{"compound": "Cd2TeSe", "space_group": "P-4m2", "method": "DFT (LDA)", "vL (polycrystal) [km/s]": 3.479, "polycrystalline transverse sound velocity [km/s]": 1.605, "elastic-constant Debye temperature TD [K]": 173.0}
{"compound": "ZnScInSSe3", "space_group": "P1", "method": "DFT-PBEsol", "vL (polycrystal) [km/s]": 3.162, "polycrystalline transverse sound velocity [km/s]": 1.631, "elastic-constant Debye temperature TD [K]": 183.8}
{"compound": "LaSrMg4", "space_group": "F-43m", "method": "MACE-MPA-0 (machine-learned potential)", "vL (polycrystal) [km/s]": 4.200, "polycrystalline transverse sound velocity [km/s]": 2.503, "elastic-constant Debye temperature TD [K]": 266.2}
{"compound": "CrCu2Pd", "space_group": "P4/mmm", "method": "DFT-PBEsol", "vL (polycrystal) [km/s]": 5.164, "polycrystalline transverse sound velocity [km/s]": 2.596, "elastic-constant Debye temperature TD [K]": 369.6}